DFT results

When MgCdSe<sub>2</sub> in No. 115 ((001) biaxial strain, ε = -1.2%) is calculated with r2SCAN meta-GGA, the cell length a is 4.227 Å, the unit-cell edge length c is 6.110 Å, the volumetric mass density is 4.481 g cm⁻³, the average nearest-neighbor distance is 2.587 Å, the shortest center-to-vertex distance in the Se coordination polyhedron is 2.566 Å and the longest Se bond length in the first coordination shell is 2.651 Å.